Computed values

Q: What does r2SCAN give for Sc2HfIr3 (Cmmm)?
A: The mean Bader charge (Sc) is 1.64 e, the mean Bader charge (Hf) is 1.80 e and the mean Bader charge (Ir) is -1.69 e.

Task: estimate the r2SCAN result for V4CH3 (R-3m).
Answer: absorption of a small sphere in water (400 to 700 nm) 13 μm²/μm³ and absorption of a small sphere in water (700 to 1350 nm) 3.9 μm²/μm³

Task: estimate the r2SCAN result for Ca2Ir2Ga3Sn (Cm).
Answer: reflectance (450 nm) 43 %, reflectance (550 nm) 50 %, reflectance (633 nm) 58 % and reflectance (650 nm) 58 %

Task: estimate the r2SCAN result for tetragonal Ca$_5$CuZn$_4$ (P4/mmm).
Answer: mean Bader basin volume (Ca) 15.3 Å³, mean Bader basin volume (Cu) 31.1 Å³ and mean Bader basin volume (Zn) 32.9 Å³

Q: What does HSE06 give for BiMgS2Br (C2/m)?
A: The calculated band gap is 3.02 eV.

Task: estimate the r2SCAN with spin–orbit coupling result for monoclinic MgPSeS$_2$ (C2/m).
Answer: valence spin splitting 0.00 meV, valence spin splitting coefficient α 0.00 eV Å, conduction spin splitting 0.00 meV and conduction spin splitting coefficient α 0.00 eV Å

Task: estimate the r2SCAN result for tetragonal CaAg$_2$Sn$_2$ (I4/mmm).
Answer: plasma frequency 5.31 eV, rms Fermi velocity 9.06 ×10⁵ m/s, resistivity times mean free path 16.5 ×10⁻¹⁶ Ω m², lowest plasma frequency 4.95 eV, highest plasma frequency 5.96 eV and resistivity times mean free path along best axis 13.0 ×10⁻¹⁶ Ω m²

Task: estimate the r2SCAN result for ScHfNi (Pnma).
Answer: mean interband ε2 from 800 to 2500 nm 28